We ran rev-vdW-DF2 on the reaction Rh(Me-amd)(CO)2* → Rh(CO)2* + Me-amd* on Rh(111) precovered with 23.5 B per nm² (1.57 nm² cell, Me-amd: N,N'-dimethylacetamidinate) (remark: this method missed its lab check on clean surfaces' barriers; the surface itself rearranges; an adsorbed state may be short-lived; the layer has a lower arrangement that the search missed; the search may have missed a lower arrangement of the layer; DFT didn't follow the whole path) and found that its activation barrier relative to the adsorbed reactant is 0.56 eV.
We ran HISS on V_O + S near the interface of a-SiO2 on a-InGaZnO4 (6.4 Å into the a-InGaZnO4 from interface 1) (remark: one site in one model; a metastable level in HSE06; includes a wider rearrangement of the stack; an unsure charge correction; the same calculation in HSE06 missed its lab check) and found that its +3/+2 trap level above the valence band edge of amorphous InGaZnO4 is 1.37 eV.
We ran r²SCAN on an O atom (neighbours In at 2.05 Å (which has 5 O), In at 2.06 Å (5 O), In at 2.14 Å (5 O); 2.54 Å from the defect) at an O vacancy with one H 3.5 Å away (charge -1; as H on metal; the missing O was bonded to 3 In and 1 Zn; the metals nearest to the vacant site are In at 1.9 Å, In at 2.2 Å, In at 2.2 Å, In at 2.4 Å and Zn at 2.9 Å) in amorphous In-Ga-Zn-O (In:Ga:Zn = 4:2:3) (remark: not checked against measurements; a learned potential made the glass; it may ionize in a larger cell; metals trap two of the electrons, and in HSE06 such forms are almost never as stable as charge +1; without the cell's charged background, about 0.2 eV higher per unit of positive charge; with the core hole its sign may differ) and found that its O 1s BE shift (initial state only) vs. mean O BE of the defect-free film is -1.42 eV and its O 1s binding energy shift in the initial-state approximation, relative to the same atom without the defect is -1.18 eV.
We ran r²SCAN+rVV10//rev-vdW-DF2 on MoH2Cp2* → MoH2(Cp)* + (Cp)* on Mo(110) precovered with 11.4 O per nm² (simulation cell of 1.75 nm² in the surface plane) (remark: the same calculation in rev-vdW-DF2 missed its lab check on clean surfaces' barriers; an adsorbate's ring lies on the surface, and has nearly left its metal; the layer has a lower arrangement that the search missed; the barrier may be far too high, as the path may not begin at the reactant's lowest pose; the saddle has no imaginary mode on a rigid slab; the layer rearranges into a higher form than its reference, and a lower one may exist) and found that its activation barrier relative to the adsorbed reactant is 0.83 eV.
When the reaction Si-Si + NH3 → Si-NH2 + H-Si of one molecule with one Si-Si bond in x = 1.75 composition of a-SiOₓ modeled by Si40O70 (representative site, bond length 2.32 Å, first shell of attacked Si: 3 O + 1 Si, first shell of leaving Si: 2 O + 2 Si at 106°, 106°, 117° to the bond) is calculated with rev-vdW-DF2 on r²SCAN+rVV10 geometries (remark: barely checked against measurements; the glass is a bond-switching model; other bonds change too; probably about 0.2 eV too low, to judge by coupled cluster on molecules; includes the molecule's move from another atom, where it may react more easily; the search may have missed a lower form), the Ea (from the molecule's lowest state next to the bond) is 2.92 eV.
When the gas-phase oxidative addition Ir(EtCp)(CO) + SiH2Cl2 → Ir(SiH2Cl)(EtCp)Cl(CO) is calculated with collision theory for hard spheres 5 Å across (remark: not checked against measurements; no saddle was found, and the real rate may be far lower; needs a change of spin, so may be far slower; another path, which needs no crossing of spins, may set the rate; may be far slower at low pressure), the log10 of the upper-bound rate coefficient in cm³/(molecule·s) at the high-pressure limit (HPL) for the singlet route at 100 °C is -9.6, the log10 of the upper-bound rate coefficient in cm³/(molecule·s) at the high-pressure limit (HPL) for the singlet route at 200 °C is -9.5, the log10 of the upper-bound rate coefficient in cm³/(molecule·s) at the high-pressure limit (HPL) for the singlet route at 300 °C is -9.5 and the log10 of the upper-bound rate coefficient in cm³/(molecule·s) at the high-pressure limit (HPL) for the singlet route at 400 °C is -9.5.
We ran harmonic transition-state theory on optB88-vdW//rev-vdW-DF2 on the reaction MoCl4* → MoCl3* + Cl* on Si-terminated tetragonal MoSi2(112) precovered with 16.9 Si per nm² (1.24 nm² cell) (remark: the same calculation in rev-vdW-DF2 missed its lab check on clean surfaces' barriers; the surface itself rearranges; the layer rearranges into a lower form than its reference; the layer has a lower arrangement that the search missed; counts from the reactant's rearranged layer; the barrier may be too low, as DFT didn't follow the whole path; may be too fast, as any rise to the separated fragments isn't counted) and found that its log10(kf/s⁻¹) at 200 °C is 11.0, its log10(kf/s⁻¹) at 300 °C is 11.3 and its log10(kf/s⁻¹) at 400 °C is 11.6.
We ran PBE0-D3(BJ)/SMD//B3LYP-D4 with no outer waters on the aqueous half-reaction [TiOF4]²⁻ + H2O + H⁺ + e⁻ ⇌ [TiF4(OH)(H2O)]²⁻ (remark: the same calculation in ωB97M-V/SMD missed its lab check; the method's mean absolute error on like measurements is 0.38 V) and found that its E°_red (vs. SHE) is -0.84 V.
When CH3OH* → CH3O* + H* on Ir(111) with 2.5 Me-amd per nm² (1.61 nm² cell, Me-amd: N,N'-dimethylacetamidinate) is calculated with RPBE//rev-vdW-DF2, the activation barrier relative to the adsorbed reactant is 1.06 eV and the reverse activation barrier from the separately adsorbed products is 0.36 eV.
When the reaction Ru(hfac)2(CO)2* → Ru(hfac)2(CO)* + CO* on Ru(0001) precovered with 5.0 H per nm² (1.59 nm² cell, hfac: hexafluoroacetylacetonate) is calculated with harmonic transition-state theory on rev-vdW-DF2 (remark: this method missed its lab check on clean surfaces' barriers; the search may have missed a lower arrangement of the layer; any barrier to entering the layer is left out; may be too fast, as any rise to the separated fragments isn't counted), the base-10 logarithm of the reaction probability per incident gas molecule at 300 °C, if not blocked by the layer is 0.0.
When gaseous VCpF (name: (cyclopentadienyl)fluorovanadium) is calculated with r²SCAN-D4//ωB97X-D3(BJ) (remark: not checked against measurements; a ground state's spin is unsure; the ion is at best metastable), the vertical detachment energy of the anion is 0.47 eV.
When an O atom (neighbours In at 2.03 Å (which has 5 O), In at 2.07 Å (6 O), In at 2.09 Å (5 O)) in amorphous In-Ga-Zn-O (In:Ga:Zn = 3:2:1) (quenched structure 1, no defects, broadening of 1 eV, energy axis shifted so the ZnO peak matches experiment) is calculated with LAK with a full core hole on r²SCAN geometries (remark: not checked against measurements; a learned potential made the glass), the oxygen K-edge photoabsorption cross section at peak 1 of 4 is 0.74 Mb, the O K-edge XAS peak cross-section (peak 2 of 4) is 0.59 Mb, the O K-edge XANES peak cross-section (peak 3 of 4) is 0.67 Mb and the σ_peak (O K-edge, peak 4 of 4) is 0.66 Mb.
We ran rev-vdW-DF2 on an ordered monolayer of the thiol C6H6S (R-SH → RS* + H*, R = phenyl, H* on a surface anion) on bare hexagonal La2O3(0001) (3.74 molecules per nm², 2 per cell) (remark: this kind of calculation missed its lab check; such tilts were far too large; includes a rearrangement of the surface) and found that its mean θ_tilt (tail axis to surface normal) is 25.5 deg.
We ran PBEsol (partly with r²SCAN force constants) + T-matrix and Boltzmann transport on a Zn substitutional on In in bixbyite In2O3 (In site of C2 symmetry, q = 0, 1 unpaired e⁻, nd = 1×10²⁰ cm⁻³) (remark: the same calculation in r2SCAN missed its lab check; leaves out scattering by the defect's spin or reorientation; the change in the bonds probably reaches beyond the atoms calculated; sensitive to a small gap between the defect's levels) and found that its relative decrease in lattice thermal conductivity κL at 300 K is 7.5 % and its added lattice thermal resistivity Δ(1/κL) at 300 K is 6.3 m K/kW.
We ran r²SCAN on an extra Ge atom in amorphous AlN (mean over cells' lowest sites) (remark: not checked against measurements; a learned potential made the glass; a charge between them is left out, as it didn't stay on the guest) and found that its (4+/2+) level relative to the valence band maximum is 0.01 eV.
When a hydroxyl's O at interstitial H (charge +1) in amorphous In-Ga-Zn-O (In:Ga:Zn = 2:1:1) is calculated with LAK with a full core hole on r²SCAN geometries (remark: such values missed their lab check; a learned potential made the glass; some sites aren't minima in HSE06; some sites include a lasting rearrangement of the glass), the center of gravity of the O K-edge absorption between 528 and 548 eV, averaged over the 7 sites with 2 In and 1 Zn nearest neighbors (1 eV broadening, calibrated against the experimental ZnO peak) is 539.23 eV, the centre of gravity of the oxygen K-edge absorption spectrum over 528–548 eV, with 1 eV broadening and calibration to the measured peak of ZnO, averaged across the 8 sites with 3 In as bonded neighbours is 539.17 eV, the spectral center of mass of the oxygen K-edge XAS within 528–548 eV, after 1 eV broadening and alignment to the measured ZnO peak, mean over the 4 oxygen sites whose bonded neighbors are 1 indium, 1 gallium and 1 zinc is 539.65 eV, the center of gravity of the O K-edge absorption between 528 and 548 eV, averaged over the 3 sites with 1 In and 2 Zn nearest neighbors (1 eV broadening, calibrated against the experimental ZnO peak) is 539.34 eV, the mean change in the oxygen K-edge X-ray absorption onset energy of the same atom on introducing the defect (33 sites) is 1.94 eV and the minimum signed shift among 33 sites of the O K-edge NEXAFS onset from that of the same atom in the defect-free cell is 1.07 eV.